We ran DFT-HSE06 on Cu on Zn's site next to a vacancy of Zn in wurtzite ZnO in P63mc (charge +1, spin 2, about C1 symmetry, nucleus: O with 1 Cu at 1.94 Å and 3 Zn at 1.94 to 2.01 Å, 1.94 Å from the atom with the most spin) (remark: the ground state is unsure; sensitive to the k-mesh) and found that its principal component of A(¹⁷O) with the smallest absolute value is 0.73 MHz, its ¹⁷O HFC principal value A_ii (second largest in magnitude) is -3.35 MHz, its principal component of A(¹⁷O) with the largest absolute value is -5.61 MHz and its core contribution to the ¹⁷O Fermi contact term is 2.84 MHz.

We ran DFT-HSE06 on the Mg_{Si}–O_{N} pair in beta-silicon nitride in P63/m, hexagonal (charge +1, spin 1, on the N site with 3 Si at a mean 1.74 Å, about C1 symmetry, nucleus: O with 2 Si at 1.68 to 1.71 Å and 1 Mg at 1.94 Å, part of the defect, 3.24 Å from the atom with the most spin) and found that its principal component of A(¹⁷O) with the smallest absolute value is 0.31 MHz, its ¹⁷O HFC principal value A_ii (second largest in magnitude) is 0.78 MHz, its principal component of A(¹⁷O) with the largest absolute value is 0.99 MHz and its core contribution to the ¹⁷O Fermi contact term is 0.12 MHz.

We ran DFT-HSE06 on a Si_{Al} center in corundum (aluminum oxide) (charge 0, spin 1/2, about C3 symmetry, nucleus: O with 3 Al at 1.80 to 1.92 Å, 2.32 Å from the atom with the most spin, mean of 3 alike) (remark: this charge is never the stable one) and found that its principal component of A(¹⁷O) with the smallest absolute value is -88.9 MHz, its ¹⁷O HFC principal value A_ii (second largest in magnitude) is -89.0 MHz, its principal component of A(¹⁷O) with the largest absolute value is -126 MHz and its core contribution to the ¹⁷O Fermi contact term is 8.42 MHz.

When Cr on Si's site in alpha-quartz SiO2 in P3221 (charge -1, spin 3/2, about C2 symmetry, nucleus: O with 1 Si at 1.57 Å and 1 Cr at 1.85 Å, 1.85 Å from the atom with the most spin, mean of 2 alike) is calculated with DFT-HSE06, the principal component of A(¹⁷O) with the smallest absolute value is -4.66 MHz, the ¹⁷O HFC principal value A_ii (second largest in magnitude) is -8.10 MHz, the principal component of A(¹⁷O) with the largest absolute value is -12.7 MHz and the core contribution to the ¹⁷O Fermi contact term is 1.29 MHz.